Simulation summary

Al3As3GaSb (Cm, #8) / HSE06 hybrid DFT / energy of mixing from Ga4As3Sb and Al4As3Sb in the Pm structure 1.318 meV/atom